Computed values

## Cu2SiTe3 (Cc)
WC results
calculated E_gap: 0.16 eV

## hexagonal titanium copper telluride Ti6CuTe2 (P-62m)
PET-MAD-S 1.6 (machine-learned potential) results
formation energy from the elements: -0.42 eV per atom

## tetragonal cesium copper gold bromide Cs2CuAuBr6 (I4/mmm), (100)-oriented surface, 15.1 Å thick film
PET-OMAD-S+D3(BJ) (machine-learned potential) results
E_surf: 0.32 J/m2

## Zr2PdAl (P4/mmm), Hf substituting for Zr, 1 in 16
PET-MAD-S 1.6 (machine-learned potential) results
remark: doubtful: it relaxed to a cell whose proportions differ from the given one's by over 8%
energy of substitution: 0.14 eV

## Y6As2SbBi3 (P-1), neutral Y vacancy (next to 2 As, 3 Bi and 1 Sb), 36-atom cell
MS0 results
N(E) within ~0.4 eV of EF: 0.276 states/eV per atom

## Cs3K2NaP3H3 (R3)
PET-MAD-S 1.6+D3(BJ) (machine-learned potential) results
formation energy from the elements: -0.42 eV per atom

## hexagonal Au4CuSn3 intermetallic (P-6m2), Cd_Cu, 1 out of 4
optB86b-vdW results
N(E) within ~0.4 eV of EF: 0.391 states/eV per atom

## monoclinic silver gold sulfide AgAuS (P21/m), V_S^0, 36-atom simulation cell
DFT (LDA) results
calculated largest spacing between adjacent energy levels near the Fermi level: 0.707 eV
calculated ε(lowest unoccupied) − ε(highest occupied): 0.707 eV

## rhombohedral cesium scandium sulfide CsScS2 (R3m), (11-20)-oriented surface, 17.2 Å thick film
HISS results
electron affinity: 1.28 eV

## trigonal rubidium lithium mercury fluoride RbLiHgF6 (P312)
HSE12s+SOC results
remark: doubtful
calculated minimum direct energy gap: 0.717 eV

## rhombohedral iridium aluminum fluoride IrAlF6 (R-3)
vdW-DF2 results
remark: doubtful: it includes the strain energy of another functional's geometry
formation energy from the elements: -2.67 eV per atom

## monoclinic In3AlN2As2 (Pm), As_In^0 (site 2 of 6), 32-atom supercell, referenced to the pure elements
hybrid DFT (HSE06) results
remark: doubtful: it includes the strain energy of another functional's geometry
defect formation energy: 0.87 eV

## Sn2S3Te (P3m1), Al substituting for Sn (next to 3 S and 3 Te), 1 in 8
PET-OMat-S (machine-learned potential) results
remark: doubtful: it includes the strain energy of another functional's geometry
energy of substitution: -1.48 eV

## Ge2N2O (Cm), Ir substituting for Ge, 1 in 12
hybrid DFT (HSE06) results
a-axis length: 5.816 Å
b-axis lattice constant: 9.441 Å
c: 5.131 Å
mean distance between the dopant and its 4 nearest neighbours: 1.934 Å
volumetric strain based on volume per atom: 1.310 %

## CaInN (P4/nmm), (100) surface, 10.9 Å film
DFT (r2SCAN) results
calculated E_gap: 0.00 eV

## cubic copper silicide Cu7Si (Fm-3m), Ga_Si, 1 out of 4
hybrid DFT (HSE06) results
N(E) within ~0.4 eV of EF: 0.200 states/eV per atom